DFT results

Calculations on a Mn_Mo center in W2MoSi6 (C222) (1 out of 4) with MACE-MPA-0 (machine-learned potential) yield a substitution energy of 0.64 eV.
With r²SCAN+D3(BJ), we obtain for an atomically thin sheet of ZrSeS2 (Pm) (2L) a cleavage energy of 0.35 J/m².